Calculated properties

r2SCAN+U shifted to the HSE06 gap gives ScTaVO6 (space group P42nm) an E_onset (direct absorption, α = 1/μm) of 2.82 eV, a theoretical energy difference ΔE (absorption onset minus band gap) of 0.04 eV, an E_onset (direct absorption, α = 10/μm) of 4.07 eV, a direct absorption coefficient at 589 nm of 0.00 per μm and a theoretical maximum power conversion efficiency of a 0.5 μm thick solar cell from direct absorption of 6.1 %.
r2SCAN+rVV10 shifted to the HSE06 gap predicts that monoclinic LiZnH3 (space group P21/m, #11) has an E_onset (direct absorption, α = 1/μm) of 4.57 eV, a theoretical energy difference ΔE (absorption onset minus band gap) of 0.03 eV, an E_onset (direct absorption, α = 10/μm) of 5.27 eV, a direct absorption coefficient at 589 nm of 0.00 per μm and a theoretical maximum power conversion efficiency of a 0.5 μm thick solar cell from direct absorption of 0.0 %.
r2SCAN+U shifted to the HSE06 gap gives trigonal AgNiCrF6 (space group P-31c, #163) an E_onset (direct absorption, α = 1/μm) of 4.85 eV, a theoretical energy difference ΔE (absorption onset minus band gap) of 0.20 eV, an E_onset (direct absorption, α = 10/μm) of 5.00 eV, a direct absorption coefficient at 589 nm of 0.00 per μm and a theoretical maximum power conversion efficiency of a 0.5 μm thick solar cell from direct absorption of 0.0 %.
r2SCAN shifted to the HSE06 gap gives orthorhombic K3NpO4(OH)2 (space group Pccn, #56) an E_onset (direct absorption, α = 1/μm) of 4.42 eV, a theoretical energy difference ΔE (absorption onset minus band gap) of 0.90 eV, an E_onset (direct absorption, α = 10/μm) of 4.70 eV, a direct absorption coefficient at 589 nm of 0.00 per μm and a theoretical maximum power conversion efficiency of a 0.5 μm thick solar cell from direct absorption of 0.2 %.
r2SCAN+rVV10 shifted to the HSE06 gap predicts that triclinic BiAlBr6 (space group P-1, #2) has an E_onset (direct absorption, α = 1/μm) of 3.77 eV, a theoretical energy difference ΔE (absorption onset minus band gap) of 0.13 eV, an E_onset (direct absorption, α = 10/μm) of 4.07 eV, a direct absorption coefficient at 589 nm of 0.00 per μm and a theoretical maximum power conversion efficiency of a 0.5 μm thick solar cell from direct absorption of 0.4 %.
r2SCAN shifted to the HSE06 gap predicts that monoclinic K2Rh2GeO6 (space group C2/m, #12) has an E_onset (direct absorption, α = 1/μm) of 3.93 eV, a theoretical energy difference ΔE (absorption onset minus band gap) of 0.05 eV, an E_onset (direct absorption, α = 10/μm) of 4.32 eV, a direct absorption coefficient at 589 nm of 0.00 per μm and a theoretical maximum power conversion efficiency of a 0.5 μm thick solar cell from direct absorption of 0.1 %.
r2SCAN+U+rVV10 shifted to the HSE06 gap predicts that trigonal RbMnAsCl6 (space group P312, #149) has an E_onset (direct absorption, α = 1/μm) of 4.56 eV, a theoretical energy difference ΔE (absorption onset minus band gap) of 0.10 eV, an E_onset (direct absorption, α = 10/μm) of 4.63 eV, a direct absorption coefficient at 589 nm of 0.00 per μm and a theoretical maximum power conversion efficiency of a 0.5 μm thick solar cell from direct absorption of 0.0 %.
r2SCAN shifted to the HSE06 gap predicts that tetragonal InGe2TaO8 (space group I-4m2, #119) has an E_onset (direct absorption, α = 1/μm) of 5.56 eV, a theoretical energy difference ΔE (absorption onset minus band gap) of 0.31 eV, an E_onset (direct absorption, α = 10/μm) of 5.93 eV, a direct absorption coefficient at 589 nm of 0.00 per μm and a theoretical maximum power conversion efficiency of a 0.5 μm thick solar cell from direct absorption of 0.0 %.
r2SCAN+U shifted to the HSE06 gap predicts that monoclinic CaFeTaO5 (space group C2/c, #15) has an E_onset (direct absorption, α = 1/μm) of 4.40 eV, a theoretical energy difference ΔE (absorption onset minus band gap) of 0.11 eV, an E_onset (direct absorption, α = 10/μm) of 4.68 eV, a direct absorption coefficient at 589 nm of 0.00 per μm and a theoretical maximum power conversion efficiency of a 0.5 μm thick solar cell from direct absorption of 0.0 %.
r2SCAN+U shifted to the HSE06 gap predicts that Na2Mn3O7 (space group P-1) has an E_onset (direct absorption, α = 1/μm) of 3.52 eV, a theoretical energy difference ΔE (absorption onset minus band gap) of 0.08 eV, an E_onset (direct absorption, α = 10/μm) of 4.02 eV, a direct absorption coefficient at 589 nm of 0.00 per μm and a theoretical maximum power conversion efficiency of a 0.5 μm thick solar cell from direct absorption of 1.2 %.
r2SCAN shifted to the HSE06 gap gives triclinic SrAl2(P2O7)2 (space group P-1, #2) an E_onset (direct absorption, α = 1/μm) of 8.06 eV, a theoretical energy difference ΔE (absorption onset minus band gap) of 0.78 eV, an E_onset (direct absorption, α = 10/μm) of 9.17 eV, a direct absorption coefficient at 589 nm of 0.00 per μm and a theoretical maximum power conversion efficiency of a 0.5 μm thick solar cell from direct absorption of 0.0 %.
r2SCAN+U shifted to the HSE06 gap predicts that trigonal TlV(SO4)2 (space group P-3, #147) has an E_onset (direct absorption, α = 1/μm) of 3.47 eV, a theoretical energy difference ΔE (absorption onset minus band gap) of 0.19 eV, an E_onset (direct absorption, α = 10/μm) of 5.06 eV, a direct absorption coefficient at 589 nm of 0.00 per μm and a theoretical maximum power conversion efficiency of a 0.5 μm thick solar cell from direct absorption of 0.9 %.
r2SCAN shifted to the HSE06 gap gives tetragonal Li2SmGdF8 (space group I-4, #82) (remark: 4f levels left out) an E_onset (direct absorption, α = 1/μm) of 10.05 eV, a theoretical energy difference ΔE (absorption onset minus band gap) of 0.02 eV, an E_onset (direct absorption, α = 10/μm) of 11.61 eV, a direct absorption coefficient at 589 nm of 0.00 per μm and a theoretical maximum power conversion efficiency of a 0.5 μm thick solar cell from direct absorption of 0.0 %.
r2SCAN shifted to the HSE06 gap gives triclinic Rb2Bi2O5 (space group P1, #1) an E_onset (direct absorption, α = 1/μm) of 3.54 eV, a theoretical energy difference ΔE (absorption onset minus band gap) of 0.31 eV, an E_onset (direct absorption, α = 10/μm) of 3.55 eV, a direct absorption coefficient at 589 nm of 0.00 per μm and a theoretical maximum power conversion efficiency of a 0.5 μm thick solar cell from direct absorption of 1.0 %.
r2SCAN+U shifted to the HSE06 gap gives monoclinic Li2FeF4 (space group P21/c, #14) an E_onset (direct absorption, α = 1/μm) of 6.17 eV, a theoretical energy difference ΔE (absorption onset minus band gap) of 1.85 eV, an E_onset (direct absorption, α = 10/μm) of 7.18 eV, a direct absorption coefficient at 589 nm of 0.00 per μm and a theoretical maximum power conversion efficiency of a 0.5 μm thick solar cell from direct absorption of 0.0 %.
r2SCAN shifted to the HSE06 gap predicts that NaY(CO3)F2 (space group Pnma) has an E_onset (direct absorption, α = 1/μm) of 8.17 eV, a theoretical energy difference ΔE (absorption onset minus band gap) of 0.83 eV, an E_onset (direct absorption, α = 10/μm) of 8.27 eV, a direct absorption coefficient at 589 nm of 0.00 per μm and a theoretical maximum power conversion efficiency of a 0.5 μm thick solar cell from direct absorption of 0.0 %.
r2SCAN+U shifted to the HSE06 gap gives Sr5Cr3F19 (space group P1) an E_onset (direct absorption, α = 1/μm) of 6.07 eV, a theoretical energy difference ΔE (absorption onset minus band gap) of 1.42 eV, an E_onset (direct absorption, α = 10/μm) of 8.13 eV, a direct absorption coefficient at 589 nm of 0.00 per μm and a theoretical maximum power conversion efficiency of a 0.5 μm thick solar cell from direct absorption of 0.0 %.
r2SCAN shifted to the HSE06 gap + SOC gives orthorhombic CaBiGaB2O7 (space group Cmm2, #35) an E_onset (direct absorption, α = 1/μm) of 4.49 eV, a theoretical energy difference ΔE (absorption onset minus band gap) of 0.17 eV, an E_onset (direct absorption, α = 10/μm) of 4.49 eV, a direct absorption coefficient at 589 nm of 0.00 per μm and a theoretical maximum power conversion efficiency of a 0.5 μm thick solar cell from direct absorption of 0.0 %.
r2SCAN shifted to the HSE06 gap predicts that Bi2MgPtO6 (space group P21/c) has an E_onset (direct absorption, α = 1/μm) of 3.00 eV, a theoretical energy difference ΔE (absorption onset minus band gap) of 0.27 eV, an E_onset (direct absorption, α = 10/μm) of 3.35 eV, a direct absorption coefficient at 589 nm of 0.00 per μm and a theoretical maximum power conversion efficiency of a 0.5 μm thick solar cell from direct absorption of 4.2 %.
r2SCAN+rVV10 shifted to the HSE06 gap gives monoclinic C20H14Br2 (space group P21/c, #14) an E_onset (direct absorption, α = 1/μm) of 3.12 eV, a theoretical energy difference ΔE (absorption onset minus band gap) of 0.01 eV, an E_onset (direct absorption, α = 10/μm) of 3.14 eV, a direct absorption coefficient at 589 nm of 0.00 per μm and a theoretical maximum power conversion efficiency of a 0.5 μm thick solar cell from direct absorption of 3.2 %.
r2SCAN shifted to the HSE06 gap predicts that InNbF6 (space group R-3m) has an E_onset (direct absorption, α = 1/μm) of 3.91 eV, a theoretical energy difference ΔE (absorption onset minus band gap) of 0.04 eV, an E_onset (direct absorption, α = 10/μm) of 4.19 eV, a direct absorption coefficient at 589 nm of 0.00 per μm and a theoretical maximum power conversion efficiency of a 0.5 μm thick solar cell from direct absorption of 0.1 %.
r2SCAN shifted to the HSE06 gap gives rhombohedral Sr6ScAl(BO3)6 (space group R-3, #148) an E_onset (direct absorption, α = 1/μm) of 6.93 eV, a theoretical energy difference ΔE (absorption onset minus band gap) of 0.03 eV, an E_onset (direct absorption, α = 10/μm) of 7.00 eV, a direct absorption coefficient at 589 nm of 0.00 per μm and a theoretical maximum power conversion efficiency of a 0.5 μm thick solar cell from direct absorption of 0.0 %.
r2SCAN+rVV10 shifted to the HSE06 gap predicts that CsCu2Br2Cl (space group Cmcm) has an E_onset (direct absorption, α = 1/μm) of 3.58 eV, a theoretical energy difference ΔE (absorption onset minus band gap) of 0.30 eV, an E_onset (direct absorption, α = 10/μm) of 5.69 eV, a direct absorption coefficient at 589 nm of 0.00 per μm and a theoretical maximum power conversion efficiency of a 0.5 μm thick solar cell from direct absorption of 1.2 %.
r2SCAN shifted to the HSE06 gap predicts that orthorhombic Sc2TiO5 (space group Pnma, #62) has an E_onset (direct absorption, α = 1/μm) of 4.92 eV, a theoretical energy difference ΔE (absorption onset minus band gap) of 0.05 eV, an E_onset (direct absorption, α = 10/μm) of 5.08 eV, a direct absorption coefficient at 589 nm of 0.00 per μm and a theoretical maximum power conversion efficiency of a 0.5 μm thick solar cell from direct absorption of 0.0 %.
r2SCAN+rVV10 shifted to the HSE06 gap predicts that orthorhombic Cs5OCl2F (space group Cmc21, #36) has an E_onset (direct absorption, α = 1/μm) of 3.34 eV, a theoretical energy difference ΔE (absorption onset minus band gap) of 0.49 eV, an E_onset (direct absorption, α = 10/μm) of 4.42 eV, a direct absorption coefficient at 589 nm of 0.00 per μm and a theoretical maximum power conversion efficiency of a 0.5 μm thick solar cell from direct absorption of 2.4 %.
r2SCAN shifted to the HSE06 gap predicts that tetragonal Sr5Au2O8 (space group I4/mmm, #139) has an E_onset (direct absorption, α = 1/μm) of 3.87 eV, a theoretical energy difference ΔE (absorption onset minus band gap) of 0.89 eV, an E_onset (direct absorption, α = 10/μm) of 4.84 eV, a direct absorption coefficient at 589 nm of 0.00 per μm and a theoretical maximum power conversion efficiency of a 0.5 μm thick solar cell from direct absorption of 0.5 %.
r2SCAN shifted to the HSE06 gap gives monoclinic KLu(CO3)2 (space group C2/c, #15) an E_onset (direct absorption, α = 1/μm) of 7.03 eV, a theoretical energy difference ΔE (absorption onset minus band gap) of 0.59 eV, an E_onset (direct absorption, α = 10/μm) of 7.80 eV, a direct absorption coefficient at 589 nm of 0.00 per μm and a theoretical maximum power conversion efficiency of a 0.5 μm thick solar cell from direct absorption of 0.0 %.
r2SCAN+U shifted to the HSE06 gap gives MnGeF4 (space group Pmn21) an E_onset (direct absorption, α = 1/μm) of 5.73 eV, a theoretical energy difference ΔE (absorption onset minus band gap) of 0.64 eV, an E_onset (direct absorption, α = 10/μm) of 5.99 eV, a direct absorption coefficient at 589 nm of 0.00 per μm and a theoretical maximum power conversion efficiency of a 0.5 μm thick solar cell from direct absorption of 0.0 %.
r2SCAN+U shifted to the HSE06 gap predicts that monoclinic Mn3Ti5O16 (space group Cm, #8) has an E_onset (direct absorption, α = 1/μm) of 3.57 eV, a theoretical energy difference ΔE (absorption onset minus band gap) of 0.13 eV, an E_onset (direct absorption, α = 10/μm) of 3.81 eV, a direct absorption coefficient at 589 nm of 0.00 per μm and a theoretical maximum power conversion efficiency of a 0.5 μm thick solar cell from direct absorption of 1.0 %.
r2SCAN+rVV10 shifted to the HSE06 gap gives CsCeSiS4 (space group Pnma) an E_onset (direct absorption, α = 1/μm) of 3.44 eV, a theoretical energy difference ΔE (absorption onset minus band gap) of 0.00 eV, an E_onset (direct absorption, α = 10/μm) of 5.85 eV, a direct absorption coefficient at 589 nm of 0.00 per μm and a theoretical maximum power conversion efficiency of a 0.5 μm thick solar cell from direct absorption of 1.1 %.
r2SCAN+rVV10 shifted to the HSE06 gap predicts that monoclinic C7H13Cl2N3O2 (space group P21, #4) has an E_onset (direct absorption, α = 1/μm) of 5.65 eV, a theoretical energy difference ΔE (absorption onset minus band gap) of 0.04 eV, an E_onset (direct absorption, α = 10/μm) of 5.72 eV, a direct absorption coefficient at 589 nm of 0.00 per μm and a theoretical maximum power conversion efficiency of a 0.5 μm thick solar cell from direct absorption of 0.0 %.
r2SCAN+U shifted to the HSE06 gap predicts that CaFeF4 (space group C2/c) has an E_onset (direct absorption, α = 1/μm) of 6.83 eV, a theoretical energy difference ΔE (absorption onset minus band gap) of 2.86 eV, an E_onset (direct absorption, α = 10/μm) of 7.95 eV, a direct absorption coefficient at 589 nm of 0.00 per μm and a theoretical maximum power conversion efficiency of a 0.5 μm thick solar cell from direct absorption of 0.0 %.